DFT results

cubic Si(100) with a tetragonal Ba₂OTe(001) overlayer
functional: r2SCAN+rVV10
work of separation (WoS): 0.712 J/m2
shortest interatomic distance across the interface: 2.70 angstrom
interface dipole: -2.17 eV